Computed values

According to r²SCAN, W2TaN3 (P-6m2) has a density of 15.66 g/cm³, a mean distance to the nearest neighbour of 2.202 Å, a lattice constant a of 2.892 Å, a lattice constant c of 8.645 Å and a mean distance from the Ta site to its 6 nearest neighbours of 2.216 Å. At the GGA-PBE level, Ag9InSn2 (P-6m2) (+2.4% biaxial strain in the (11-20) plane) shows a density of states within about 0.4 eV of the Fermi level of 0.317 states/eV per atom, an energy relative to the unstrained cell of 4.501 meV/atom and a mean in-plane stress, positive in tension of 1.796 GPa. According to PET-MAD-S 1.6 (machine-learned potential), zinc-blende gallium bismuthide (remark: without LO-TO splitting) has a highest zone-center phonon frequency of 186 cm-1. At the GGA-PBEsol level, Pb7S4Se3 (R-3m) (under uniaxial strain of -2% in the [11-20] direction) shows a lattice constant c of 73.13 Å, a density of 8.108 g/cm³, a mean distance to the nearest neighbour of 2.967 Å, a shortest distance from S to its first shell of neighbours of 2.942 Å, a longest distance from S to its first shell of neighbours of 2.963 Å and a mean transverse strain of 0.654 %. At the GGA-PBE level, a two-dimensional crystal of Ba2SnGeTe4 shows a mean electron effective mass of 0.31 m_e. At the GGA-PBE level, ZrTiS4 (P-4m2) shows a computed smallest direct gap of 0.344 eV. According to HSE06@PBE, HfZrO4 (HZO) (P-4m2) (+1.5% [001]/[110] shear strain) has a computed smallest direct gap of 6.407 eV. At the PET-OMat-S (machine-learned potential) level, RuCoNi (I4mm) (remark: without LO-TO splitting) shows a highest zone-center phonon frequency of 253 cm-1.